We ran transition-state theory with Eckart tunneling on PBE0-D3(BJ)//ωB97X-D3(BJ) on the gas-phase abstraction RhCl(CO)2 + H → Rh(CO)2 + HCl (remark: not checked against measurements; in ωB97M-V at 300 °C it's limited by collisions, so only an upper bound; part of the path wasn't followed, so the barrier may be higher; overstated, as the saddle lies below the reactants) and found that its log₁₀[k∞(100 °C)/(cm³ molec⁻¹ s⁻¹)] is -8.7, its log₁₀[k∞(200 °C)/(cm³ molec⁻¹ s⁻¹)] is -8.6, its log₁₀[k∞(300 °C)/(cm³ molec⁻¹ s⁻¹)] is -8.6 and its log₁₀[k∞(400 °C)/(cm³ molec⁻¹ s⁻¹)] is -8.5.
We ran ωB97X-D3(BJ) on an intermediate in the gas-phase formation of TiBr3Cl and Al(CH3)2Br from TiBr4 and Al(CH3)2Cl via ligand exchange (singlet, with both the old and the new bonds) and found that its distance between the Ti and Br atoms whose bond is broken in the reaction is 2.53 Å, its titanium-bromine bond order from Mayer analysis for the bond that the reaction breaks is 0.74, its distance between the Al and Cl atoms whose bond is broken in the reaction is 2.26 Å, its aluminum-chlorine bond order from Mayer analysis for the bond that the reaction breaks is 0.64, its distance between the Ti and Cl atoms that become bonded in the reaction is 2.48 Å and its Ti–Cl Mayer BO (bond made in the reaction) is 0.62.
We ran LAK on r2SCAN geometries on an In atom (bonded to 4 O at 2.01 to 2.10 Å) in InGaZnO4 (amorphous, low density, 4.75 g/cm³) (defect-free, quenched sample 2) (remark: such values missed their lab check, which had only other elements; a learned potential made the glass) and found that its ¹¹⁵In nuclear quadrupole coupling constant (C_Q) is -112 MHz.
We ran r2SCAN on near-interfacial V_O defect with one Se atom added, a-SiO2 on a-InGaZnO4, model #2 (1.2 Å into the amorphous InGaZnO4 from interface 1) (remark: one site in one model; the glass itself may hold the carrier; its depth differs with its charge; the same calculation in HSE06 missed its lab check) and found that its (+2/0) charge transition level above the VBM of amorphous InGaZnO4 is 0.76 eV.
We ran ωB97X-D3(BJ) on gaseous GeFI (name: fluoroiodogermylene) and found that its Hirshfeld partial charge on germanium is 0.39 e, its Hirshfeld partial charge on fluorine is -0.25 e and its Hirshfeld partial charge on iodine is -0.14 e.
We ran ωB97M-V/SMD//B3LYP-D4 on the transition state in the aqueous cleavage of the Si-Si bond of SiH3-SiH3 (a cluster model of silicon) by H3PO4 (3 further explicit waters, etchant at 1 mol/L, direct path with no adduct; at this point: Si-O forms, Si-Si breaks and 2 H transfers) and found that its Wiberg bond order between the central Si and the leaving Si is 0.24, its IAO charge on the central Si atom is 0.89 e, its IAO atomic charge on the departing Si atom is -0.14 e and its Wiberg bond order (WBO) of the forming silicon–oxygen bond is 0.57.
When the reaction B2Br4(g) + e⁻ → BBr2BBr⁺(g) + Br⁻(g) + e⁻ (parent molecule: diboron tetrabromide) is calculated with PBE0-D3(BJ)//ωB97X-D3(BJ) (remark: not checked against measurements), the minimum energy thermochemically required for the reaction at 0 K is 8.14 eV.
When the splitting of adsorbed H2O into adsorbed OH and one hydrogen adatom on the silicon-terminated (10-11) plane of hexagonal MoSi2 is calculated with rev-vdW-DF2 (remark: not checked against measurements), the ΔE_rxn (species adsorbed separately) is -1.19 eV.